Within LAK on r2SCAN geometries, interstitial H (charge 0; as H on metal; nearest metals Zn at 1.7 Å, Zn at 1.9 Å, In at 2.7 Å, Ga at 2.9 Å and Ga at 3.1 Å) in amorphous InGaZnO4 (cooled at 270 K/ps) (remark: not checked against measurements; a learned potential made the glass; the structure isn't a minimum in HSE06; this form is never the stable one in HSE06) is found to have an overall ESR hyperfine broadening from In, Ga and H nuclei (standard deviation σ) of 13.6 mT, an overall ESR hyperfine broadening from In, Ga and H nuclei (standard deviation σ, single dominant nucleus excluded) of 8.1 mT and a spin participation number divided by the number of atoms in the cell (N ≈ 170) of 0.067.
Within optB88-vdW on rev-vdW-DF2 geometries, an ordered monolayer of the thiol C12H26S (R-SH → RS* + ½ H2, R = dodecyl) on clean tungsten (110) surface (molecules packed at 3.54 per nm², 1 to a cell) (remark: this kind of calculation missed its lab check; such changes were mostly too negative; noisy by about 0.05 eV) is found to have a ΔΦ of -1.73 eV.
Within r2SCAN-D4//ωB97X-D3(BJ), the gas-phase dissociation Ir(NMe2)3 → Ir(NMe2)2 + NMe2 (remark: not checked against measurements) is found to have a BDE at 0 K of 2.90 eV.
Ir-site Rh at the energy barrier top for 1/6[11-2] shear on (111) in Ir (space group Fm-3m) was studied in r²SCAN, where its Bader charge on Rh at the site closest to the fault plane equals 0.12 e, its distance between rhodium and its closest atom, for Rh on the site nearest the fault plane equals 2.692 angstrom, its Bader charge on Rh in the bulk-like region far from the fault equals 0.13 e, its distance between Rh and its closest neighboring atom, far from the fault equals 2.72 angstrom and its relaxation volume far from the fault equals -0.5 Å³.
an extra La atom in organosilicate glass (SiCOH) with one methyl group to three Si (in the 0 charge state, mean over the most stable site of each cell) was studied in DD-PBE0 on r2SCAN geometries (remark: not checked against measurements; the glass is a bond-switching model), where its incorporation energy relative to an isolated La atom equals -2.77 eV.
splitting of CHCCHCHC* into co-products CCHCHC* and CH* on the (111) face of rhodium was studied in harmonic transition-state theory on rev-vdW-DF2 (remark: this method missed its lab check on barriers), where its 200 °C forward rate constant, log10(k/s⁻¹) equals 4.2, its 300 °C forward rate constant, log10(k/s⁻¹) equals 5.6, its 400 °C forward rate constant, log10(k/s⁻¹) equals 6.7 and its lg(k_rev/s⁻¹) at 300 °C, site-normalised, unit coverages equals 2.0.
the gas-phase reaction Mo(N(CH3)2)4 → MoH(N(CH3)2)3 + CH3NCH2 was studied in RPBE//PBE0-D3(BJ) (remark: the same calculation in ωB97M-V missed its lab check on main-group barriers; the saddle lies below the separated products; the products need a change of spin), where its ΔH‡_298 (single step) equals 99.8 kJ/mol.
Within harmonic transition-state theory on RPBE//rev-vdW-DF2, AlH3(N(CH3)3)* → AlH2(N(CH3)3)* + H* on Ni(111) (remark: it probably has a faster way to split) is found to have a 200 °C forward rate constant, log10(k/s⁻¹) of 13.0, a 300 °C forward rate constant, log10(k/s⁻¹) of 13.0, a 400 °C forward rate constant, log10(k/s⁻¹) of 13.1, a lg(k_rev/s⁻¹) at 300 °C, site-normalised, unit coverages of 11.4 and a log10 of the reactive uptake coefficient per gas-surface collision at T = 300 °C of 0.0.
The reaction As (second layer) + Si (top layer) → As (top layer) + Si (second layer) (direct exchange between the top two layers; the two bonded atoms swap places directly, with no adatom or vacancy to help) on clean Si(001)-2×1 with +1.5% in-plane biaxial strain (cell cross-section 2.44 nm² parallel to the surface) was studied in HSE06-D3(BJ)//r2SCAN+rVV10 (remark: not checked against measurements; a bare dimer is flat rather than buckled in some state; its electronic state is in doubt; on this stretched face a flat dimer may be lower), where its activation energy equals 1.23 eV and its reverse barrier equals 2.05 eV.
Within LDA, a rutile TiO2 supercell (8 formula units) with 1 La substituting for Ti and 1 F for O (lowest-energy ordering found, stress-free lattice, symmetry P1, ideal rutile axes chosen so that a ≤ b, single domain, mechanically clamped response at 0 K) (remark: the same calculation in r2SCAN+rVV10 missed its lab check; the rutile cell is partly reconstructed; the cell is polar, so this may be a frozen ferroelectric's response; undoped rutile TiO2 comes out much too soft) is found to have a differential permittivity along c averaged over fields from −1 to +1 MV/cm of 43.5, a field-induced polarization at 1 MV/cm along c (stiffer field polarity) of 3.74 μC/cm2, an energy storage density at 1 MV/cm in the stiffer direction along the c axis of 1.86 J/cm³, an induced polarization P_ind at E = 1 MV/cm (along c, softer polarity) of 3.79 μC/cm2 and a c-axis energy storage density (ESD) at 1 MV/cm for the softer polarity of 1.89 J/cm³.
Sn–O bond cleavage in Sn(OH)3-OSn(OH)3 (a cluster model of SnO2) by HF2⁻ in aqueous solution (no further explicit waters, etchant at 1 mol/L, a path on which the metal first binds the new group) was studied in ωB97M-V/SMD//B3LYP-D4 (remark: this method missed its lab check; the metal has fewer neighbors than in many solids, so may react far more easily than its film; the metal may hold too few waters; with so few waters the separated reactants lie too high, so the etchant seems too reactive; ωB97M-V's barriers on metals are below measured ones; forms with a further bridge, which can be much lower, were left out), where its ΔE‡_elec(gas) contribution to ΔG‡ (25 °C) equals 73.5 kJ/mol, its implicit solvation term in ΔG‡ (25 °C) equals 33.1 kJ/mol, its ΔZPE‡ at 25 °C equals 1.0 kJ/mol, its thermal enthalpy term in the activation free energy at 25 °C equals -4.9 kJ/mol and its -TΔS term in the Gibbs free energy barrier at 25 °C equals 7.6 kJ/mol.
A surface Ru atom (bonded to 2 H and 9 Ru; level with the adsorbate-free surface's top heavy atom; one of 3 alike) beside reacted SiMe2(NMe2)2 (turned into C6H19N2Si (with H from the slab, with no bond to the surface)) on Ru(0001) fully covered with fcc-site H (surface coverage 0.99 nm⁻²) was studied in PBEsol ΔSCF on r2SCAN+rVV10 geometries (remark: its lab check passed, but had no case like this; other products may be lower), where its binding energy of the Ru 3d5/2 photoemission line (zero at the Fermi level, calibrated using one measured line) equals 279.72 eV and its binding energy offset of the ruthenium 3d5/2 photoemission peak from the substrate's own peak equals -0.27 eV.
Within r2SCAN+rVV10, a free-standing (110) slab of polar orthorhombic (Pca21) ZrO2 with 4 cation layers (polar axis ∥ c, adsorbate-free) (remark: not checked against measurements) is found to have an average bond length of 2-fold coordinated surface O of 2.00 angstrom, an average Bader charge on surface O atoms bonded to 2 cations of -1.25 e, an average bond length of 3-fold coordinated surface O of 2.11 angstrom and an average Bader charge on surface O atoms bonded to 3 cations of -1.32 e.
The reaction 1/2 H2(g) → H(surface) on 4H-SiC(0001), with one H on each top Si atom, after adsorbing 8.1 H per nm² (simulation cell with a 0.98 nm² cross-section parallel to the surface) was studied in rev-vdW-DF2//r2SCAN+rVV10 (remark: r2SCAN+rVV10 missed its lab check on metals; a rebuilt layer, which a real surface needn't reach; on the hexagonally stacked one of this polytype's two terraces), where its coverage-averaged reaction energy, 0 → this coverage equals 0.16 eV and its mean reaction energy between 6.1 nm⁻² and this coverage equals 0.00 eV.
the cyclo-CH2CH2CH2CH2CH adsorption structure on Mo(110) was studied in rev-vdW-DF2, where its shortest C-Mo distance (adsorbate C, surface Mo) equals 2.29 angstrom, its shortest H-Mo distance (adsorbate H, surface Mo) equals 2.02 angstrom, its longest C–C bond in the adsorbed species equals 1.55 angstrom and its C–H bond length in the adsorbate equals 1.17 angstrom.
B2 LaZn was studied in RPBE + Boltzmann transport with electron-phonon scattering (remark: the same calculation in r2SCAN missed its lab check; the lattice has imaginary phonons at 295 K in one or more functionals), where its phonon contribution to the electrical resistivity at 295 K equals 41.2 micro-ohm cm and its phonon-limited electron mean free path at 295 K, calculated as ρλ divided by the phonon-limited resistivity equals 2.99 nm.
Within CCSD(T)//ωB97X-D3(BJ), the gas-phase dissociative ionization e⁻ + AlH2(vinyl) → AlH2 + C2H3⁺ + 2 e⁻ (remark: not checked against measurements) is found to have a thermodynamic energy threshold E_thr at 0 K of 12.52 eV.
The band of the symmetric N-H stretch of weakly hydrogen-bonded NH2 bonded to Si (one mode per cell) at the reacting site after the step N-H* + SiMe2(NMe2)2 → N-SiMe2(NMe2)* + HNMe2 on β-Si3N4(0001) with NH2 and NH coverages of 6.0 and 6.0 nm⁻² (cell covering 1.5 square nanometres) was studied in rev-vdW-DF2 (remark: such values missed their lab check in r2SCAN+rVV10; the product may have lower forms), where its harmonic frequency ω equals 3353 cm⁻¹.
Within r2SCAN-D4/SMD//B3LYP-D4, Si-N bond breaking by HF (aqueous, SiO_xN_y cluster model Si(NHSiH3)(OSiH3)(OH)-NHSiH3) (3 additional explicit water molecules, 1 M etchant, associative mechanism) (remark: this method missed its lab check; the change with temperature is unreliable; ωB97M-V's Si-N barriers are far below those from measured etch rates) is found to have a log10 of the pseudo-first-order Eyring rate constant per bond in s⁻¹ at 80 °C and 1 mol/L etchant of 4.2.
Within ωB97M-V//ωB97X-D3(BJ), the product complex of the gas-phase oxygen transfer Ir(EtCp) + N2O → IrO(EtCp) + N2 (triplet state) (remark: not checked against measurements; strong spin-orbit coupling is left out) is found to have an enthalpy relative to the separated reactants at 298 K of -356.7 kJ/mol.
AlMe2Cl adsorbed on bare Si0.5Ge0.5(100), with buckled dimers (p(2×2)) (coverage 0.82 × 10¹⁴ cm⁻², molecular state) was studied in r2SCAN+rVV10 (remark: one random arrangement of the alloy; at best metastable, as a reacted form is lower in r2SCAN+rVV10), where its shortest adsorbate–surface Al–Ge distance equals 2.54 angstrom, its shortest adsorbate–surface Cl–Si distance equals 2.23 angstrom, its maximum adsorption-induced Al–Cl bond length change equals 0.339 angstrom and its maximum adsorption-induced Al–C bond length change equals 0.020 angstrom.
Within RPBE at r2SCAN's lattice, C on Al's site in wurtzite AlN (space group P63mc) (charge +1, C3v symmetry, local vibrational mode: the only one, mostly of atoms other than the defect's C, in a phonon gap) (remark: its lab check passed, but had no case like this) is found to have a harmonic frequency ω of 610 cm⁻¹.
A He interstitial in C54-TiSi2 (lowest-energy structure on the migration pathway) was studied in PBEsol (remark: a rival form or path lies close; not checked against measurements), where its relaxation volume equals 9.8 Å³.
Within r2SCAN-D4//ωB97X-D3(BJ), the gas-phase protolysis Rh(C2H4)2Cp + CH3OH → Rh(C2H4)2(CH3O) + CpH (remark: the same calculation in ωB97M-V missed its lab check on transition metals' reaction enthalpies) is found to have a ΔH_rxn at 298 K of 153.3 kJ/mol.